monoclinic CdZnS2 (cadmium zinc sulfide) (P2/m, #10)
functional: r²SCAN+rVV10
density: 4.45 g/cm³
cohesive energy: 3.10 eV/atom

tetragonal intermetallic ScMg2Ir2 (I4/mmm, #139)
functional: r²SCAN
bulk modulus: 105 GPa

rhombohedral MgVO2 (magnesium vanadium oxide) (R-3m, #166)
functional: r²SCAN+U+rVV10
density: 4.65 g/cm³
energy above competing phases: -4 meV/atom

orthorhombic SiOS (Pnma, #62)
functional: rev-vdW-DF2
density: 2.33 g/cm³
energy above competing phases: 40 meV/atom

trigonal LiBaThZnSi2 (P3m1, #156)
functional: r²SCAN
volume: 24.2 Å³/atom

(110) orthorhombic In3AsSe3 surface (Pmn21, #31)
functional: r²SCAN+rVV10
ionization potential: 5.98 eV

orthorhombic AgAl(CO3)(OH)2 (Imma, #74)
functional: r²SCAN
volume: 10.1 Å³/atom

GaSi2O4(AsO4) (P32)
functional: r²SCAN+rVV10
density: 3.56 g/cm³
energy above competing phases: 67 meV/atom
cohesive energy: 5.52 eV/atom

Li11Mg2Ga5Al6O24 (C2/m)
functional: r²SCAN
magnetic moment: 0.00 μB/atom

monoclinic La2MgZrO6 (lanthanum magnesium zirconium oxide) (P21/c, #14), (010) surface, against: GaAs
functional: G₀W₀@r²SCAN, with the vacuum from r²SCAN
ionisation energy by G0W0: 7.42 eV
electron affinity by G0W0: 0.26 eV

trigonal NaTl5Sr9O12 (sodium thallium strontium oxide) (P31m, #157)
functional: r²SCAN+rVV10
energy above competing phases: 5 meV/atom

red lead (Pb3O4)
functional: G₀W₀@r²SCAN (with r²SCAN's spin-orbit coupling added)
calculated least direct gap by G0W0 with spin-orbit coupling: 2.52 eV
calculated excess of the least direct gap over the band gap by G0W0 with spin-orbit coupling: 0.05 eV

monoclinic Hf4Ta2TlB8Bi (C2/c, #15)
functional: r²SCAN
formation energy: -0.78 eV/atom

PbVO3(OH) (P-1)
functional: r²SCAN+rVV10
shear modulus: 13 GPa
Young's modulus: 32 GPa

PbBi2O4 (P1)
functional: optB86b-vdW
exfoliation energy: 21.3 meV/Å²

hexagonal Ti3Mo2N5 (titanium molybdenum nitride) (P63/mmc, #194)
functional: r²SCAN
volume: 9.7 Å³/atom

cubic Al2Hf2O7 (aluminum hafnium oxide) (Fd-3m, #227), (111) surface
functional: GGA-PBEsol
surface energy: 0.92 J/m2

monoclinic SrMnO4 (strontium manganese oxide) (P21/c, #14)
functional: r²SCAN+U
volume: 14.2 Å³/atom

monoclinic FeTi4Sn3O16 (iron titanium tin oxide) (C2/m, #12)
functional: r²SCAN+U
shear modulus: 102 GPa
Young's modulus: 263 GPa

monoclinic MgNi2VW2O12 (P2/c, #13)
functional: r²SCAN
density: 6.72 g/cm³
energy above competing phases: 53 meV/atom
cohesive energy: 5.79 eV/atom
states at Fermi level: 0.20 per eV per atom

orthorhombic Mg7Zn3O10 (magnesium zinc oxide) (Pmmn, #59), carriers: electrons
functional: HSE
electron mass in HSE06, in the lightest direction: 0.34 mₑ
electron mass in HSE06, in the heaviest direction: 26.66 mₑ
assured density-of-states mass of the electrons in HSE06: 0.56 mₑ
complexity factor of the electrons in HSE06: 1.1
assured complexity factor of the electrons in HSE06: 1.1
least vertical distance from the electrons' band to the next, near its edge, in HSE06: 0.47 eV

hexagonal Zn(OH)Cl (P63mc, #186)
functional: HSE
calculated band gap: 4.46 eV

trigonal Cs4Sc3O6 (cesium scandium oxide) (P-31m, #162)
functional: r²SCAN
calculated least direct gap: 1.10 eV
calculated band gap with spin-orbit coupling: 0.24 eV

InGeSiAs (Cc)
functional: r²SCAN
magnetic moment: 0.00 μB/atom

monoclinic Ta2PdSe6 (tantalum palladium selenide) (Cc, #9)
functional: r²SCAN+rVV10
barrier to sliding: 0.72 meV/Å²
barrier to sliding, at the harder gap if there are two: 0.72 meV/Å²

tetragonal Ge2NF (I-42d, #122)
functional: r²SCAN
magnetic moment: 0.00 μB/atom

(011) MnP-type FeP surface (Pnma, #62)
functional: r²SCAN
remark: on (011), next to Fe
energy of H2's fragments side by side in r2SCAN: 0.20 eV

MgGaAsS (R3m)
functional: r²SCAN+rVV10
formation energy: -0.96 eV/atom

orthorhombic NaSrSmO3 (sodium strontium samarium oxide) (Imm2, #44)
functional: r²SCAN
volume: 15.5 Å³/atom

(010) orthorhombic Ag2CrO4 surface, slab: large
functional: the study of adsorption in HSE06 (starting from r²SCAN's structures)
adsorption energy of OH by HSE06: 1.93 eV

monoclinic Os3As2S4 (P21/c, #14)
functional: r²SCANh
formation energy: -0.41 eV/atom

monoclinic intermetallic V3Ni10Ga (C2/m, #12)
functional: r²SCAN
formation energy: -0.23 eV/atom